ZrN (Fm-3m), Br trapped at a vacancy of N, Br next to 6 Zr and 12 N
functional: r²SCAN
smallest ħω of the three localized Br modes in a rigid host lattice: 31 meV
Br vibrational energy ħω (middle of three modes, frozen host lattice): 31 meV
vibrational quantum hν of Br in a rigid host (stiffest of three modes): 31 meV

single oxygen vacancy near the interface between (100)-oriented orthorhombic HfO2 and the amorphous SiO2 beneath it, 5.0 Å into the amorphous SiO2 from interface 1, total charge 0, reaction: Si-Si + a free H atom → Si• + H-Si, or a bridge of H
functional: RPBE
remark: one path at one site in one model; an end point may not be fully relaxed; may include a change elsewhere in the stack; not checked against measurements
ETS relative to the isolated neutral site and a free H atom: 0.18 eV
E_fin relative to the isolated neutral site and a free H atom: -1.23 eV

Rh(CH2CHCH2)(CO)2* → Rh(CH2CHCH)(CO)2* + H* on Rh(211) precovered with 7.5 CO/nm², simulation cell of 1.07 nm² in the surface plane
functional: harmonic transition-state theory on RPBE//rev-vdW-DF2
remark: the layer rearranges into a higher form than its reference, and a lower one may exist; the barrier may be too high, as the path starts above the reactants' lowest state; may be too fast, as any rise to the separated fragments isn't counted; the reactant is unbound in this method, so this means little
log10 of the forward rate constant in s⁻¹ at 200 °C: 4.0
log10 of the forward rate constant in s⁻¹ at 300 °C: 5.5
log10 of the forward rate constant in s⁻¹ at 400 °C: 6.6

clean Ir(111) surface, surface Ir atom (bonded to 9 Ir, and to I of the adsorbate; 0.1 Å above the adsorbate-free surface's top heavy atom) beside intact adsorbed HI, adsorbate coverage of 0.98 per nm²
functional: r2SCAN on r2SCAN+rVV10 geometries
remark: at best metastable, as a reacted form is lower
Ir Bader charge (ground state): -0.09 e
Bader charge on core-ionised Ir, counting the hole's positive charge: -0.23 e

clean Mo(110) surface, band of the antisymmetric deformation of CH3 bonded to N (2 modes per cell) at the reacting site after the step NMe2* → MeN=CH2* + H* (earlier: NMe2 is adsorbed alone), lateral cell size 1.1 nm²
functional: r2SCAN+rVV10
remark: not checked against measurements; the product may have lower forms
per-cell infrared absorption intensity for light polarized normal to the surface: 1.4 km/mol

monoclinic HfO2 (P21/c), Y on Hf's site next to Zr on Hf's site, charge 0, spin 1/2, about C1 symmetry, nucleus: Hf with 7 O at 2.05 to 2.18 Å, 2.16 Å from the atom with the most spin
functional: r2SCAN on HSE06 geometries
remark: the isotropic part lacks core polarization
isotropic component of the ¹⁷⁷Hf hyperfine tensor: -16.3 MHz
¹⁷⁷Hf anisotropic hyperfine parameter b (A∥ = a + 2b): -0.51 MHz

Pd (Fm-3m), in tension along [111], other stresses relaxed
functional: RPBE
remark: the same calculation in r2SCAN missed its lab check; in r2SCAN an instability sets in before the peak
ideal strength in tension (first peak of the true stress vs. strain curve): 18.9 GPa

monoclinic ZrO2 (P21/c), N on O's site next to Ti on Zr's site, charge +2, spin 1/2, on the O site with 3 Zr at a mean 2.09 Å, about C1 symmetry, nucleus: O with 3 Zr at 2.05 to 2.14 Å, 2.83 Å from the atom with the most spin
functional: DD-PBE0 on HSE06 geometries
¹⁷O isotropic hyperfine coupling constant: -4.93 MHz
axial component of the ¹⁷O hyperfine tensor, (A∥ − A_iso)/2: -2.80 MHz
¹⁷O NQCC: -0.80 MHz
N↑ − N↓ in the atom's Voronoi cell: 0.015 electrons

β-Ga2O3 (C2/m), Se on O's site, on the O site with 3 Ga neighbours at a mean 1.91 Å, net spin 1 μB at charge +1 and 0 μB at charge 0
functional: HSE06 + one-dimensional multiphonon theory
remark: one charge is never the lowest (negative U); other routes probably dominate; depends on where the coupling is taken; such values missed their lab check badly, and real capture can be far faster
direct multiphonon electron capture cross-section at room temperature, charge state +1: 1.4e-20 cm²
direct multiphonon electron capture cross-section at 150 K, charge state +1: 1e-21 cm²
direct multiphonon electron capture cross-section at 450 K, charge state +1: 1.4e-19 cm²
electron trapping coefficient at room temperature via direct multiphonon emission, trap charge state +1 prior to capture: 3.1e-13 cm³/s
Ea of the electron capture cross section around 300 K, defect initially in charge state +1: 0.14 eV

alpha-quartz silica (P3221, No. 154), aluminum-sulfur pair (AlSi–SO), charge 0, spin 1/2, about C1 symmetry, nucleus: O with 1 Si at 1.59 Å and 1 Al at 1.71 Å, 2.85 Å from the atom with the most spin
functional: DD-PBE0 on HSE06 geometries
¹⁷O isotropic hyperfine coupling constant: -13.4 MHz
axial component of the ¹⁷O hyperfine tensor, (A∥ − A_iso)/2: -5.57 MHz
¹⁷O NQCC: -3.55 MHz
N↑ − N↓ in the atom's Voronoi cell: 0.032 electrons

a free-standing (111) film of 5 cation layers cut from cubic (fluorite, Fm-3m) CeO2, with 1 × (3 O replaced by 2 N) on each face per 51 Å² cell
functional: r2SCAN+rVV10
remark: not checked against measurements
mean cation–N bond length for 4-coordinate N at the surface: 2.23 Å
mean Bader charge of 4-coordinate nitrogen at the surface: -1.34 e
mean cation–O bond length for 3-coordinate O at the surface: 2.32 Å
mean Bader charge of 3-coordinate oxygen at the surface: -1.21 e
mean cation–O bond length for 4-coordinate O at the surface: 2.39 Å
mean Bader charge of 4-coordinate oxygen at the surface: -1.23 e

B4 ZnO, Tc incorporated on the Zn sublattice, total magnetic moment 2 μB for q = +3 and 1 μB for q = +2
functional: HSE
remark: the spin is unsure; from an extrapolated curve; such barriers missed their lab check, and real ones can be far lower
classical barrier to electron trapping by the defect in charge state +3, from configuration-coordinate curves: 0.04 eV

Hf substituted at the W position in non-crystalline Ni55W45, mean across local environments, one per site
functional: PBEsol on r2SCAN geometries
remark: the same calculation in r2SCAN missed its lab check; a learned potential made the glass; only 1 site gave a value; sites were chosen for an easy hop of the host's atom
ΔEa vs W self-diffusion, vacancy hop (barrier difference − binding): -0.88 eV

O vacancy near the interface between amorphous Al2O3 and monolayer WSe2, Al2O3 on top, molecular O2 reference state, Fermi level at Ev of the WSe2 monolayer, site bonded to 3 Al lying 4.9 Å into amorphous Al2O3 from interface 2
functional: HSE06+D3(BJ)
remark: one site in one model; not converged with the cell's size; a lower structure may be missing; not checked against measurements
ΔHf (q = +2): 3.34 eV

non-crystalline In-Ga oxide of metal composition In:Ga = 3:1, O atom (bonded to 2 In and 1 Ga; 3.17 Å from the defect) at interstitial H (charge -1; as H on metal; nearest metals In at 1.8 Å, In at 2.1 Å, In at 2.8 Å, In at 2.9 Å and In at 3.5 Å)
functional: LAK on r2SCAN geometries
remark: such values missed their lab check; a learned potential made the glass; usually not the lowest form at this charge
nuclear quadrupole coupling constant C_Q of ¹⁷O: 4.48 MHz

cubic beryllium selenide (F-43m, No. 216), shear plane (111), shear direction [1-10], remaining stresses zero
functional: r²SCAN
τ_true(γ = 21%): 8.11 GPa
τ_true(γ = 24.5%): 8.92 GPa
τ_true(γ = 28%): 9.58 GPa
τ_true(γ = 31.5%): 10.1 GPa
τ_true(γ = 35%): 10.5 GPa
τ_true(γ = 36.8%): 10.5 GPa

tetragonal strontium titanate, substitutional ruthenium impurity at the titanium site (RuTi), charge 0, spin 1, about C1 symmetry, nucleus: Sr with 12 O at 2.65 to 2.87 Å, 3.39 Å from the atom with the most spin
functional: DD-PBE0 on HSE06 geometries
remark: some of the distortion may be the host's own
N↑ − N↓ in the atom's Voronoi cell: 0.001 electrons

cubic trinickel silicide (Pm-3m, No. 221), Mg dissolved, element-rich limits at μi = μi(pure element) or where a vacancy formation energy reaches zero, other compounds neglected
functional: RPBE on r2SCAN geometries
remark: not checked against measurements
activation energy for interstitial diffusion at equilibrium under Ni-rich conditions, referenced to the most stable site: 5.35 eV
activation energy for interstitial diffusion at equilibrium under Si-rich conditions, referenced to the most stable site: 4.93 eV

gaseous PtCpMe3, name: (cyclopentadienyl)trimethylplatinum
functional: G0W0@ωB97X-D3(BJ)//ωB97X-D3(BJ)
remark: not checked against measurements
binding energy of occupied level 7 counted down from the HOMO, degenerate levels counted once: 13.4 eV
binding energy of occupied level 8 counted down from the HOMO, degenerate levels counted once: 13.9 eV
binding energy of occupied level 9 counted down from the HOMO, degenerate levels counted once: 14.1 eV
binding energy of occupied level 10 counted down from the HOMO, degenerate levels counted once: 14.2 eV
binding energy of occupied level 11 counted down from the HOMO, degenerate levels counted once: 14.5 eV
binding energy of occupied level 12 counted down from the HOMO, degenerate levels counted once: 17.8 eV

non-crystalline Ga-Zn oxide of metal composition Ga:Zn = 5:1, O atom (bonded to 2 Ga and 1 Zn at 1.80 to 1.93 Å), pristine, quenched model 6
functional: HSE06 on r2SCAN geometries
remark: such values missed their lab check; a learned potential made the glass
nuclear quadrupole coupling constant C_Q of ¹⁷O: 5.09 MHz

a-InGaZnO (In:Ga:Zn = 3:1:1), In atom (neighbours O at 2.12, 2.17, 2.17, 2.20 and 2.36 Å; H at 1.93 Å; nearest metal In at 3.16 Å; 1.93 Å from the defect) at an O vacancy holding two H (charge +2; as one H on metal and a hydroxyl; the missing O was bonded to 3 In and 1 Zn; nearest metals In at 2.1 Å, In at 2.2 Å, Zn at 2.7 Å, In at 2.7 Å and Zn at 2.9 Å)
functional: r²SCAN
remark: such values missed their lab check, which had only other elements; a learned potential made the glass
C_Q(¹¹⁵In): -82 MHz
electric-field-gradient (EFG) asymmetry η: 0.54

a Ge dangling bond (backed by two O and one Ge) with added NH2 near the interface of GeO2 on Ge(001) (model 2), 1.2 Å into the amorphous GeO2 from interface 1
functional: HSE
remark: one site in one model; shallow levels aren't counted; a lower structure may be missing; its depth differs with its charge
most stable charge state over the full Ge bandgap: 0.00 e

bilayer of GaSe-type GaInTe2 (Te-Ga-In-Te from the bottom) on GaSe-type GaInTe2 (Te-In-Ga-Te from the bottom) in AbbA AccA stacking, atomic planes listed from the bottom, A/B/C for anions and a/b/c for cations
functional: HSE06-D3(BJ) on r2SCAN+rVV10 geometries
remark: not checked against measurements; sensitive to the layer spacing, which this method didn't relax
relative energy with respect to AbbA BaaB stacking: 154.83 meV per unit cell

dangling bond on a silicon atom with two Si and one O nearest neighbors, in the vicinity of the Al2O3/Si(001) interface, 0.6 Å into the Si from interface 2, the lower (001) face of Si against Al2O3, total charge 0, reaction: Si• + HF → Si-F + H
functional: LC-ωPBE + transition-state theory with a kT/h prefactor
remark: one path at one site in one model; the released atom ends up bonded, not free; an end point may not be fully relaxed; more than one step, with one saddle converged; not checked against measurements
log10 of the ZPE-corrected reverse rate constant in s⁻¹ at 125 °C: -11.4
log10 of the ZPE-corrected reverse rate constant in s⁻¹ at 400 °C: -1.2